Simulation summary

At the transition-state theory on r2SCAN+rVV10 level, the reaction O-H* + SiH2I2 → O-SiH2I* + HI (first ligand exchange) on α-cristobalite SiO2(101) terminated by 4.9 non-geminal single silanol groups per nm² (surface supercell of 1.63 nm²) (remark: this method missed its lab check on barriers) shows a log10 of the rate constant of crossing the barrier in s⁻¹ (from the adsorbed state, 300 °C) of 5.9 and a log10 of the rate constant of crossing the barrier in s⁻¹ (from the adsorbed state, 400 °C) of 6.7. At the r2SCAN with HSE06 band edges level, Na replacing Zr (Na_Zr) in ordered Hf0.5Zr0.5O2 (P2_1, no. 4) (ordered alloy, elemental reference states for all atomic chemical potentials) (remark: not checked against measurements) shows a formation energy with Fermi level in mid gap of 6.91 eV and a most stable charge with Fermi level in mid gap of -3 e. At the B2GP-PLYP-D3(BJ)//ωB97X-D3(BJ) level, the gas-phase dissociation HfCp(OH)2 → HfCp(OH) + OH (remark: not checked against measurements) shows a bond dissociation energy at 0 K of 5.58 eV. At the rev-vdW-DF2 level, the Hf_Pt defect 1.0 Å beneath the Si-terminated (011) surface of PtSi (c > a > b cell setting) shows a height of Hf above the clean surface's top atoms of -0.40 Å, a displacement of Hf from the lattice site of 0.59 Å, a distance from Hf to the nearest Si of 2.58 Å, a distance from Hf to the nearest Pt of 2.78 Å, a Bader charge of Hf of 1.43 e and a largest displacement of a host atom of 0.30 Å. At the TASK level, an O vacancy with added N near the interface of amorphous Al2O3 on amorphous In3GaZn2O8 (6.7 Å into the amorphous In3GaZn2O8 from interface 2) (remark: one site in one model; a metastable level in HSE06; the glass itself may hold the carrier; the same calculation in HSE06 missed its lab check) shows a transition level above valence band of amorphous In3GaZn2O8 (0/-1) of 0.66 eV. According to scalar-relativistic r2SCAN, an isolated pair of neutral Mn and Sn atoms (lowest electronic state found, spin-unrestricted) has an expectation value of S² (1.3 Å apart) of 1.51, an expectation value of S² (1.4 Å apart) of 4.08, an expectation value of S² (1.5 Å apart) of 8.89, an expectation value of S² (1.6 Å apart) of 8.91, an expectation value of S² (1.8 Å apart) of 4.43 and an expectation value of S² (2 Å apart) of 4.85. At the PBEsol on rescaled r2SCAN geometries level, an unsupported (111) film with a thickness of 0.5 nm, made of titanium silicide TiSi2 (Fddd, no. 70) (a < b < c, 8 atomic layers thick, both surfaces Si-terminated, cut 0.28 Å above the next Si plane) (remark: partly reconstructed from the ideal cut) shows a density of states at the Fermi level of 0.492 states/(eV atom). According to HSE, an O monovacancy (V_O) in argutite (GeO2) (charge +1, spin 1/2, about C2v symmetry, nucleus: O with 3 Ge at 1.88 to 1.91 Å, 1.88 Å from the atom with the most spin, mean of 2 alike) (remark: this charge is never the stable one) has a net p spin on the atom (in its PAW sphere) of 0.017 electrons. According to transition-state theory on optB88-vdW//r2SCAN+rVV10, HfCl4 adsorbed on a full inhibitor layer of acetic acid (bound by AcOH + OH* → C2H3O2* + H2O; 3.8 per nm²) on disordered RuO2 on Ru(0001) with an OH density of 3.8 nm⁻² (ruthenium native-oxide model) (supercell area of 1.57 nm²) (remark: not checked against measurements; its electronic state is in doubt; one patch of a glass that a learned potential made; with estimated vibrations) has a Arrhenius activation energy of molecular desorption (250 °C) of 1.79 eV, a log10 of the rate constant of molecular desorption in s⁻¹ (150 °C) of -2.6, a log10 of the rate constant of molecular desorption in s⁻¹ (250 °C) of 1.5 and a log10 of the rate constant of molecular desorption in s⁻¹ (350 °C) of 4.2. At the B2GP-PLYP-D3(BJ)//ωB97X-D3(BJ) level, the gas-phase dissociative ionization e⁻ + WF5(OtBu) → WF5 + OtBu⁺ (rearranged) + 2 e⁻ (remark: not checked against measurements) shows a thermochemical threshold energy at 0 K of 10.18 eV. According to harmonic transition-state theory on r2SCAN+rVV10//rev-vdW-DF2, the conversion of adsorbed H2O and adsorbed chlorine into adsorbed HCl and adsorbed OH on Co(0001) (remark: the same calculation in rev-vdW-DF2 missed its lab check on barriers) has a log10 of the forward rate constant in s⁻¹ (200 °C, per site at unit coverages) of 1.5, a log10 of the forward rate constant in s⁻¹ (300 °C, per site at unit coverages) of 3.6, a log10 of the forward rate constant in s⁻¹ (400 °C, per site at unit coverages) of 5.0 and a log10 of the backward rate constant in s⁻¹ (300 °C, per site at unit coverages) of 12.2. According to HSE, a K interstitial (K_i) in β-Si3N4 (P6_3/m, no. 176) (lowest-energy state along the hop path) (remark: not checked against measurements) has a lowest principal value of the elastic dipole (positive if it expands the crystal) (charge +1, Fermi level at the valence band top) of -2.2 eV, a middle principal value of the elastic dipole (positive if it expands the crystal) (charge +1, Fermi level at the valence band top) of 13.8 eV and a highest principal value of the elastic dipole (positive if it expands the crystal) (charge +1, Fermi level at the valence band top) of 13.8 eV. At the BEEF-vdW on rev-vdW-DF2 geometries level, an ordered monolayer of the thiol C6HF5S (R-SH → RS* + ½ H2, R = pentafluorophenyl) on pristine (111) facet of Cu (Γ = 2.6 molecules nm⁻², 1/cell) (remark: this kind of calculation missed its lab check; without the metal adatoms that real thiolates bind; such changes were mostly too negative) shows a change in work function on coating of 0.29 eV. According to GGA-PBEsol, the Au solute atom at the (111) surface of Ni (Fm-3m, no. 225) (unreconstructed (557) slab with close-packed, square-faceted steps and 12.0 Å terraces, Au incorporated into the step edge on Ni lattice sites at 7.3 Å intervals) has a magnetic moment of Au of 0.0 μB. At the r2SCAN+rVV10 level, a (210)-cut slab of B1-MgO (Fm-3m) with 9 cationic layers and vacuum on both sides (pristine surface) (remark: not checked against measurements) shows a surface energy (mean of both faces) of 2.05 J/m2, an energy relative to the bulk rock salt (Fm-3m) phase of 558.2 meV per cation and a magnitude of the difference between its faces' vacuum levels of 0.00 eV. According to r2SCAN+rVV10, the reaction Si-C + HCl → Si-Cl + H-C of one molecule with one Si-C bond in Si32C16O48H32 model of organosilicate glass (SiCOH) in which one bridge in four is CH2 (reactant complex at a single typical site: bond length 1.85 Å, Si under attack with 2 O and 2 C neighbors, departing C with 2 H and 2 Si neighbors at 110°, 110° and 111° to the bond) (remark: the glass is a bond-switching model) has a distance from the attacked Si to the leaving C of 1.85 Å, a distance from the attacked Si to the molecule's Cl of 4.46 Å, a distance from the molecule's Cl to the transferred H of 1.29 Å and a distance from the leaving C to the transferred H of 3.81 Å.